crystal, case, method, remark, result
"Si(100)-(2×1), with one F on each dimer atom", "surface Si atom (bonded to F and 2 Si, and to F of the adsorbate; 1.5 Å below the adsorbate-free surface's top heavy atom) beside reacted ClF3 (split into Cl (on Si) and 3 × F (on Si)), coverage 0.85 per nm²", r²SCAN+rVV10, other products may be lower, bonded Si–F distance 1.60 Å; bond length d(Si-Si) 2.34 Å; r(Si_surf–F_ads) 1.58 Å
"OH-terminated m-HfO2(-111) (terminal OH: 2.3 nm⁻², bridging OH: 2.3 nm⁻²)", "Si atom (bonded to F and 3 C) of intact adsorbed SiMe3F, surface coverage 0.76 nm⁻²", r²SCAN+rVV10, "at best metastable, as a reacted form is lower", bonded Si–F distance 1.67 Å; minimum bond distance r_min(Si–C) 1.84 Å; longest Si–C bond 1.86 Å; Δz above the uppermost heavy atom of the adsorbate-free surface 1.9 Å
pristine TiN(100), "Si atom (bonded to 2 F, and to N of the surface) of intact adsorbed SiF2, surface coverage 0.86 nm⁻²", r²SCAN+rVV10, -, bonded Si–F distance 1.72 Å; r(Si_ads–N_surf) 1.80 Å; Δz above the uppermost heavy atom of the adsorbate-free surface 1.9 Å